Calculations on Cu1 P2 U1 [P4/nmm] with HISS yield a theoretical Eg of 0.00 eV. Calculations on a two-dimensional crystal of Pb1 Se1 Te1 Zn1 (bilayer, 180° twist, Se on top of Zn) with HISS yield a theoretical Eg of 1.69 eV.